First-principles data

## OH-terminated α-cristobalite SiO₂(101) with 4.9 single Si-OH groups per nm², band of the O-H stretch of hydrogen-bonded OH bonded to Si (the higher in wavenumber of 2 such; one mode per cell) at the reacting site after the step O-H* + RuCpEt(CO)2 → O-Ru(C5H5)(CO)2* + C2H6, lateral cell size 1.6 nm²
rev-vdW-DF2 results
remark: the product may have lower forms
average interatomic distance in the bonds that stretch: 0.985 Å